Simulation summary

## Nb7TiN8 (space group Pmmm, orthorhombic)
PBE results
remark: doubtful: it includes the strain energy of another functional's geometry
ΔE_f: -1.3 eV per atom

## BiCuCl4 (space group Cmmm, orthorhombic)
SevenNet-l3i5 (machine-learned potential) results
ΔE_f: -0.8 eV per atom

## NiPtSi (space group I-4m2, tetragonal)
PET-OMat-S (machine-learned potential) results
remark: doubtful
ΔE_f: -0.6 eV per atom

## ScAlN2 (space group R-3m)
LDA results
ΔE_f: -2.0 eV per atom

## ordered Ca3Sn0.5Si0.5N (space group Fm-3m, cubic)
PBEsol results
ΔE_f: -0.8 eV per atom

## CaLa3In4 (space group I4mm)
PBEsol results
ΔE_f: -0.5 eV per atom

## La2AlLuO6 (space group Pm)
SevenNet-0 (machine-learned potential) results
ΔE_f: -3.4 eV per atom

## ordered WS1.75Se0.25 (space group Pm, monoclinic)
PBE+D3(BJ) results
ΔE_f: -0.9 eV per atom